HSE06 + SOC run on Rb3CuO2 (P21/c), electron carriers finished: Seebeck coefficient at 900 K and a carrier concentration of 1e+21 cm⁻³ = -59 μV/K
HSE06 + SOC run on PbTe (P63/mmc), holes finished: Seebeck coefficient at 900 K and a carrier concentration of 1e+18 cm⁻³ = 2 μV/K
HSE06 + SOC run on ScRhSi2 (Pnma), valence-band holes finished: Seebeck coefficient at 900 K and a carrier concentration of 1e+18 cm⁻³ = 7 μV/K, Seebeck coefficient at 900 K and a carrier concentration of 1e+19 cm⁻³ = 7 μV/K
HSE06 + SOC run on Tl6TeO12 (R-3), valence-band holes (remark: The holes are so heavy that they may hop rather than move in bands, which the calculation assumes) finished: Seebeck coefficient at 900 K and a carrier concentration of 1e+18 cm⁻³ = -409 μV/K, Seebeck coefficient at 900 K and a carrier concentration of 1e+19 cm⁻³ = 134 μV/K, Seebeck coefficient at 900 K and a carrier concentration of 1e+20 cm⁻³ = 440 μV/K, Seebeck coefficient at 900 K and a carrier concentration of 1e+21 cm⁻³ = 251 μV/K
r2SCAN + SOC run on Co2PdNb4Se12 (C2/m), electrons (remark: The undoped crystal's own electrons and holes change the coefficient by 10 μV/K or more up to 10²⁰ per cm³ at 300 K, up to 10²⁰ at 600 K and up to 10²⁰ at 900 K, and the second set's often at heavier doping and lower temperature too. Those values hang on the overlap, and on giving electrons and holes the same relaxation time. r2SCAN can close a real gap) finished: Seebeck coefficient at 900 K and a carrier concentration of 1e+18 cm⁻³ = -9 μV/K, Seebeck coefficient at 900 K and a carrier concentration of 1e+19 cm⁻³ = -9 μV/K, Seebeck coefficient at 900 K and a carrier concentration of 1e+20 cm⁻³ = -12 μV/K
HSE06 + SOC run on Rb2PbO3 (Cmc21), valence-band holes finished: Seebeck coefficient at 900 K and a carrier concentration of 1e+18 cm⁻³ = 764 μV/K, Seebeck coefficient at 900 K and a carrier concentration of 1e+19 cm⁻³ = 566 μV/K, Seebeck coefficient at 900 K and a carrier concentration of 1e+20 cm⁻³ = 367 μV/K, Seebeck coefficient at 900 K and a carrier concentration of 1e+21 cm⁻³ = 166 μV/K
HSE06 + SOC run on LaB3O6 (C2/c), electrons finished: Seebeck coefficient at 900 K and a carrier concentration of 1e+18 cm⁻³ = -794 μV/K, Seebeck coefficient at 900 K and a carrier concentration of 1e+19 cm⁻³ = -596 μV/K, Seebeck coefficient at 900 K and a carrier concentration of 1e+20 cm⁻³ = -398 μV/K, Seebeck coefficient at 900 K and a carrier concentration of 1e+21 cm⁻³ = -200 μV/K
HSE06 + SOC run on Ba2GaSnP (P21/m), electron carriers finished: Seebeck coefficient at 900 K and a carrier concentration of 1e+19 cm⁻³ = 2 μV/K
r2SCAN + SOC run on Ge2TeS (P21/m), electrons (remark: The undoped crystal's own electrons and holes change the coefficient by 10 μV/K or more up to 10¹⁸ per cm³ at 600 K and up to 10¹⁹ at 900 K, and the second set's often at heavier doping and lower temperature too. Those values, of which some even have their sign reversed, hang on the gap, and on giving electrons and holes the same relaxation time. r2SCAN usually makes a gap too narrow. HSE06 gives these bands a gap of 0.83 eV) finished: Seebeck coefficient at 900 K and a carrier concentration of 1e+18 cm⁻³ = 39 μV/K
r2SCAN + SOC run on Bi3InO7 (C2221), electron carriers (remark: The undoped crystal's own electrons and holes change the coefficient by 10 μV/K or more up to 10¹⁹ per cm³ at 300 K, up to 10²⁰ at 600 K and up to 10²¹ at 900 K, and the second set's often at heavier doping and lower temperature too. Those values hang on the gap, and on giving electrons and holes the same relaxation time. r2SCAN usually makes a gap too narrow. HSE06 gives these bands a gap of 0.39 eV) finished: Seebeck coefficient at 900 K and a carrier concentration of 1e+19 cm⁻³ = -3 μV/K
r2SCAN + SOC run on CuAuTeSe3 (P21/m), valence-band holes (remark: The undoped crystal's own electrons and holes change the coefficient by 10 μV/K or more up to 10¹⁹ per cm³ at 300 K, up to 10²⁰ at 600 K and up to 10²⁰ at 900 K, and the second set's often at heavier doping and lower temperature too. Those values, of which some even have their sign reversed, hang on the gap, and on giving electrons and holes the same relaxation time. r2SCAN usually makes a gap too narrow. HSE06 gives these bands a gap of 0.37 eV) finished: Seebeck coefficient at 900 K and a carrier concentration of 1e+19 cm⁻³ = -6 μV/K
r2SCAN + SOC run on Pd2As (Cmc21), electron carriers (remark: The undoped crystal's own electrons and holes change the coefficient by 10 μV/K or more up to 10²¹ per cm³ at 300 K, up to 10²¹ at 600 K and up to 10²¹ at 900 K, and the second set's often at heavier doping and lower temperature too. Those values hang on the overlap, and on giving electrons and holes the same relaxation time. r2SCAN can close a real gap. HSE06 gives these bands no gap) finished: Seebeck coefficient at 900 K and a carrier concentration of 1e+21 cm⁻³ = -5 μV/K
r2SCAN + SOC run on AuTe2Cl (Cmcm), valence-band holes (remark: The undoped crystal's own electrons and holes change the coefficient by 10 μV/K or more up to 10²⁰ per cm³ at 300 K, up to 10²⁰ at 600 K and up to 10²⁰ at 900 K, and the second set's often at heavier doping and lower temperature too. Those values, of which some even have their sign reversed, hang on the overlap, and on giving electrons and holes the same relaxation time. r2SCAN can close a real gap. HSE06 gives these bands no gap) finished: Seebeck coefficient at 900 K and a carrier concentration of 1e+19 cm⁻³ = -8 μV/K
r2SCAN + SOC run on Mo2TeSe2S (P3m1), electron carriers (remark: The undoped crystal's own electrons and holes change the coefficient by 10 μV/K or more up to 10²⁰ per cm³ at 300 K, up to 10²⁰ at 600 K and up to 10²⁰ at 900 K, and the second set's often at heavier doping and lower temperature too. Those values, of which some even have their sign reversed, hang on the overlap, and on giving electrons and holes the same relaxation time. r2SCAN can close a real gap. HSE06 gives these bands no gap) finished: Seebeck coefficient at 900 K and a carrier concentration of 1e+21 cm⁻³ = -35 μV/K
HSE06 + SOC run on SnS2 (R-3m), valence-band holes finished: Seebeck coefficient at 900 K and a carrier concentration of 1e+18 cm⁻³ = 842 μV/K, Seebeck coefficient at 900 K and a carrier concentration of 1e+19 cm⁻³ = 643 μV/K, Seebeck coefficient at 900 K and a carrier concentration of 1e+20 cm⁻³ = 445 μV/K, Seebeck coefficient at 900 K and a carrier concentration of 1e+21 cm⁻³ = 250 μV/K
HSE06 + SOC run on ZrCuSiP (P4/nmm), holes finished: Seebeck coefficient at 900 K and a carrier concentration of 1e+21 cm⁻³ = -5 μV/K